Calculated properties

Formula & Symmetry & Case & Theory & Remark & Result \\
\hline
clean bixbyite In$_2$O$_3$(111) surface & - & surface In atom (bonded to 5 O, and to N of the adsorbate; 0.9 Å below the adsorbate-free surface's top heavy atom) beside intact adsorbed aniline, adsorbed at a surface density of 0.56 × 10¹⁴ per cm² & PBEsol ΔSCF on r2SCAN+rVV10 geometries & its calibration, in a metal, may not carry over & In 3d5/2 BE (vs. E$_{vac}$ of the adsorbate-free surface, one-point calibration to experiment) 449.20 eV \\
hydroxylated anatase TiO2(001), with 4.7 terminal OH per nm² & - & Cl atom (bonded to Hf) of intact adsorbed HfCl4, coverage 0.78 per nm² & r2SCAN ΔSCF on r2SCAN+rVV10 geometries & its lab check passed, but had no case like this; the real surface's full reconstruction is left out & Cl 2p3/2 BE (vs. E$_{vac}$ of the adsorbate-free surface, one-point calibration to experiment) 204.14 eV \\
monoclinic arsenic triselenide & No. 14 & point defect Be$_{\mathrm{As}}$, 4e Wyckoff site, 3 Se neighbours, mean distance 2.42 Å & DFT-HSE06 & - & shortest Be–Se separation, defect charge +1 2.15 angstrom; Be off-site displacement, q = +1 1.42 angstrom; shortest Be–Se separation, defect charge -1 2.13 angstrom; Be off-site displacement, q = -1 1.02 angstrom \\
α-Ga$_2$O$_3$ (R-3c) with a 6.25% Ce fraction on the Ga sublattice (2.6×10²¹ cm⁻³) & - & without spin-orbit coupling, periodic arrangement of neutral dopant atoms, undoped bulk r2SCAN cell dimensions & LAK on r2SCAN geometries & not checked against measurements; dopant states pin the Fermi level, so the carrier count is an estimate & penetration of the Fermi level into the rigid conduction band of the undoped host filled with as many electrons 0.187 eV; electronic density of states at E$_F$ from the undoped band structure, rigidly filled with the same number of conduction electrons 4.3e+20 per eV per cm³ \\
aqueous-phase reaction between HBr and Al(OH)$_2$(PH$_2$)(H$_2$O) forming PH$_3$ and AlBr(OH)$_2$(H$_2$O) & - & 1 mol dm⁻³ in pure water, undissociated forms, no explicit solvent & ωB97M-V/SMD//B3LYP-D4 & checked against only a few measurements & change in Gibbs energy on reaction at 25 °C -131.5 kJ mol⁻¹; electronic reaction energy -131.9 kJ mol⁻¹ \\
the reaction Al(N(CH3)2)(acac)* → Al(N(CH3)2)* + acac* on Al-terminated Ni2Al3(10-11) & - & acac: acetylacetonate & rev-vdW-DF2 & - & transition-state Al–O bond length for the bond being broken 3.62 angstrom; absolute value of the transition-state imaginary frequency, frozen slab 56 1/cm; net adsorbate charge at the transition state from Bader analysis -2.73 e; ZPE correction to the forward barrier -0.07 eV \\
C(CH$_3$)(SiH$_3$)CHCHCHCH ring adsorbed on the silicon-terminated (210) face of HfSi (axes ordered b < c < a) & - & - & rev-vdW-DF2 & - & longest intra-adsorbate Si-H bond length 1.66 angstrom \\
near-interfacial Ge_i defect in a heterostructure of HfO$_2$/SiO$_2$ on Si$_{0.75}$Ge$_{0.25}$(001) epitaxially strained to Si & - & 1.4 Å into the amorphous SiO2 from interface 4, the lower (001) face of Si0.75Ge0.25 against SiO2, bonded to 3 O at charge +2, bonded to 1 H + 1 O + 2 Si at charge 0, Fermi level at the VBM of Si0.75Ge0.25, against Ge & DFT-HSE06 & one site in one model; its depth differs with its charge; not checked against measurements & defect formation energy in charge state +1 2.55 eV \\
bare Mo(110) & - & Co atom (bonded to 3 C and N, and to 3 Mo of the surface) of intact adsorbed Co(CO)3(NO), coverage 0.89 per nm² & PBEsol ΔSCF on r2SCAN+rVV10 geometries & not checked against measurements; less sure for a transition metal in a compound & vacuum-referenced Co 2p3/2 BE shift (WF of the adsorbate-free surface added) from Co coordinated to N and 3 C in Co(CO)$_3$(NO) vapor -3.68 eV \\
rock-salt magnesium oxide & - & point defect Mn$_{\mathrm{Mg}}$, total magnetization (μB): 4 for q = +1, 5 for q = 0 & DD-r2SCAN & - & (+/0) thermodynamic transition level above the valence band edge 3.38 eV; (+/0) thermodynamic transition level below the conduction band edge 5.24 eV \\
amorphous In-Ga oxide (In:Ga = 2:1) & - & O atom (bonded to 3 In; 3.08 Å from the defect) at an O vacancy with one H 4.4 Å away (charge +1; as H on metal; the missing O was bonded to 1 In and 2 Ga; the metals nearest to the vacant site are Ga at 2.1 Å, Ga at 2.5 Å, In at 2.7 Å, In at 3.1 Å and Ga at 3.2 Å) & DFT-r2SCAN & such values missed their lab check; a learned potential made the glass & C_Q(¹⁷O) -2.29 MHz; quadrupolar asymmetry parameter η$_Q$ 0.82 \\
dititanium nitride & No. 136 & interstitial Ar (Ar$_{\mathrm{i}}$) diffusion, along the slowest direction, in the (001) plane & r2SCAN + harmonic transition-state theory & not checked against measurements; one saddle of the network is mostly a move of host atoms, with an assumed prefactor; in at least one functional the barrier is too small to resolve; rough, as the barrier is comparable to kT & log10 of the diffusion coefficient in m²/s at 100 °C -40.8; log10 of the diffusion coefficient in m²/s at 400 °C -25.6; log10 of the diffusion coefficient in m²/s at 800 °C -18.6; effective activation energy of diffusivity, −k$_B$ d(ln D)/d(1/T), at 400 °C 2.52 eV; log10 of the diffusion pre-exponential factor D$_0$ (m²/s) at 400 °C -6.7 \\